Compound & System & Functional & Remark & Mean phonon-defect scattering rate (2 THz) [ns⁻¹] & Mean phonon-defect scattering rate (3 THz) [ns⁻¹] & Mean phonon-defect scattering rate (4 THz) [ns⁻¹] & Mean phonon-defect scattering rate (6 THz) [ns⁻¹] & Mean phonon-defect scattering rate (8 THz) [ns⁻¹] & Mean phonon-defect scattering rate (12 THz) [ns⁻¹] \\
\hline
4H-carborundum & B interstitial defect (B_i), 4H polytype, charge +3, no free-carrier scattering, 1e20 defects/cm³ & HSE06 (partly with r²SCAN force constants) + T-matrix and Boltzmann transport & the same calculation in r2SCAN missed its lab check on dopants that give free carriers; the defect's scattering is probably a little low; from a small supercell, whose images affect the defect strongly & 0.023 & 0.14 & 0.54 & 4.6 & 53 & 170 \\